Computed values

## SrHSeBr [P63mc]
N12 results
static dielectric constant κ: 9.2

## Hg₄S₂SeTe [No. 156]
DFT (PBEsol) results
volume per atom: 28.6 Å3/atom

## HfZrTaS₆ [No. 156], at a pressure of 2 GPa
HSE06+D3(BJ) results
D(E) averaged from about 0.2 eV below to about 0.2 eV above EF: 0.203 states/eV per atom

## Sn₅SSe₃Te [No. 107]
MACE-MPA-0 (machine-learned potential) results
lowest Γ-point phonon frequency excluding acoustic modes (imaginary reported as negative): -81.41 cm-1

## SrPd₄O₈ [No. 166]
PET-MAD-S 1.6 (machine-learned potential) results
volume per atom: 14.6 Å3/atom

## Pb₂Sn₆Se₇S [No. 8]
rev-vdW-DF2 results
electron band mass: 0.20 m_0

## H₄NiO₂Br₂ [No. 12]
HLE16 results
total magnetic moment per atom: 0.22 μB per atom

## Ta₆NbMo₅ [No. 71]
HSE06 hybrid DFT results
D(E) averaged from about 0.4 eV below to about 0.4 eV above EF: 0.731 states/eV per atom

## SrPdP [No. 194]
DFT (PBEsol) results
compression modulus: 83 GPa

## Ba3Hg4Ge2 [C2/m]
PET-MAD-S 1.6 (machine-learned potential) results
shear modulus (VRH average): 21.25 GPa
Young's modulus E in the Hill approximation: 53.27 GPa
Poisson's ratio (Hill): 0.253
longitudinal wave speed cL in a polycrystal: 2.832 km/s
isotropic aggregate VS: 1.628 km/s
θD from elastic constants: 170.8 K

## spinel ZnGa2O4 [Fd-3m], +1.5% biaxial strain in the (001) plane
r2SCAN meta-GGA results
electron band mass: 0.26 m_0

## Ru₂AgCu₃ [No. 38]
DFT (PBEsol) results
remark: without LO-TO splitting
highest optical phonon frequency at Γ: 237 cm-1

## Nb2MoWPt2Al10 [Fmm2]
r2SCAN meta-GGA results
volume per atom: 15.3 Å3/atom

## MgRuAl [No. 38]
HSE06 hybrid DFT results
volume per atom: 14.7 Å3/atom

## CaPt₆B₂ [No. 191], at a pressure of 1.5 GPa
r2SCAN meta-GGA results
computed band gap: 0.00 eV

## Sc6Si2BC [C2/m]
PET-OMat-S (machine-learned potential) results
heat of formation: -0.53 eV per atom